{"formula": "bilayer of boron phosphide on WSSe (S-W-Se from the bottom) midway between AbA Ba and AbA Cb stacking", "case": "stacking sequence read from the bottom up, capital letters denote anions, lattice-matched by strain", "xc": "optB86b-vdW", "remark": "not checked against measurements; sensitive to the choice of valence shells", "total energy relative to AbA Ba stacking [meV per unit cell]": -3.70, "interlayer distance between facing atomic planes [Å]": 3.524}